DFT results

Crystal	Symmetry	Case	Method	Volume [Å³/atom]
Hf₃PtSe₈	No. 1	P1 ordered phase	PET-OMAD-S+D3(BJ) (machine-learned potential)	21.6
Sn2Zn2SeTe3	Cmmm	-	r2SCAN	26.7
Sc3SnN2	P63/mmc	-	r2SCAN	15.0
Mg₂SnCdSe₄	No. 12	biaxially strained by -1.5% in the (010) plane	r2SCAN	22.5